Simulation summary

Crystal, Space group, Case, Method, Remark, Surface formation energy with respect to the bulk and H2 molecules [J/m^2]
zinc-blende Si0.5Ge0.5, -, "(110) surface plane, 9.8 Å layer with hydrogen surface passivation", revTPSS, doubtful: it includes the strain energy of another functional's geometry, 0.217
4H-germanium, -, "(0001) surface plane, 6.6 Å layer with hydrogen surface passivation", r²SCAN+D3(BJ), -, 0.383
hexagonal diamond elemental tin, -, "(0001) surface plane, 7.7 Å layer with hydrogen surface passivation", LDA, doubtful: it includes the strain energy of another functional's geometry, 0.325
3C-carborundum, "F-43m, #216", "(110) surface plane, 15.4 Å layer with hydrogen surface passivation", optB88-vdW, -, 0.014
hexagonal diamond (carbon), -, "(10-10) surface plane, 8.7 Å layer with hydrogen surface passivation", PBE, -, -0.735
Ge2Si, Imma, "(100) surface, 7.9 Å film, hydrogen-capped", PBEsol, -, 0.298
diamond cubic elemental silicon, -, "(110) surface plane, 7.7 Å layer with hydrogen surface passivation", PBE, -, 0.140
SnSi3, P3m1, "(11-20) surface, 4.0 Å film, hydrogen-capped", SevenNet-0 (machine-learned potential), -, 0.049
ordered Si0.5Ge0.25Sn0.25, "P3m1, #156", "(11-20) surface plane, 4.1 Å layer with hydrogen surface passivation", r²SCAN, -, 0.204
GeSi2, "C2/m, #12", "(001) surface plane, 22.5 Å layer with hydrogen surface passivation", MACE-MPA-0 (machine-learned potential), -, 0.223
SnGe4Si, "Imm2, #44", "(010) surface plane, 8.2 Å layer with hydrogen surface passivation", PBEsol, -, 0.345
ordered Sn0.25Ge0.75, "R3m, #160", "(11-20) surface plane, 4.2 Å layer with hydrogen surface passivation", LDA, doubtful: it includes the strain energy of another functional's geometry, 0.192
SnGe, F-43m, "(110) surface, 6.5 Å film, hydrogen-capped", PET-OMAD-S (machine-learned potential), -, 0.415
ordered Si0.75Ge0.25, "Cc, #9", "(010) surface plane, 10.0 Å layer with hydrogen surface passivation", revPBE, doubtful: it includes the strain energy of another functional's geometry, 0.077
SnSi5, P3m1, "(11-20) surface, 6.0 Å film, hydrogen-capped", MACE-MPA-0 (machine-learned potential), -, 0.046
zinc-blende SnC, F-43m, "(110) surface, 8.9 Å film, hydrogen-capped", WC, doubtful: it includes the strain energy of another functional's geometry, -0.301
Ge3Si, P3m1, "(11-20) surface, 5.9 Å film, hydrogen-capped", PBEsol, -, 0.309